DFT-HSE06 predicts that LiLa2ScS5 (space group Cmc21, orthorhombic) has a computed smallest valence-to-conduction band separation at the same k-point of 1.70 eV and a computed Eg (with SOC) of 1.59 eV. DFT-HSE06 gives C5H6OS (space group P21/c, monoclinic) a computed smallest valence-to-conduction band separation at the same k-point of 4.58 eV and a computed Eg (with SOC) of 4.56 eV.